{"formula": "4H-silicon carbide", "case": "O interstitial migration, q=-2", "xc": "CCSD(T) embedded in RPA+", "remark": "HSE06's own value at that k-point differs by 0.71 eV from that with the cell's usual sampling, so the defect's levels disperse or its state differs; The region's orbitals weren't clearly set apart from the rest in both structures, so the two regions may not be alike; this method missed its lab check", "migration barrier (within the (0 0 1) plane) [eV]": 3.04}
{"formula": "monoclinic zirconia", "case": "V(O)-mediated S(O) diffusion, q=0", "xc": "RPA+ on HSE06's orbitals", "remark": "In HSE06, in the smaller cell, the end of a hop relaxed to below the form that HSE06's barrier counts from, so that barrier may be too low by about 0.1 eV; this method missed its lab check", "migration barrier (along [0 1 0]) [eV]": 2.61}